DFT results

crystal  case  theory  result
gaseous GeEt  name: ethylgermanium  ωB97X-D3(BJ)  Ge-C distance (center to ligand) 1.987 Å
gaseous GeMeF3  name: trifluoro(methyl)germane  ωB97X-D3(BJ)  Ge-C distance 1.910 Å; Ge-F distance (center to ligand) 1.718 Å; C-Ge-F angle 113 degrees; smallest F-Ge-F angle 105 degrees; largest F-Ge-F angle 106 degrees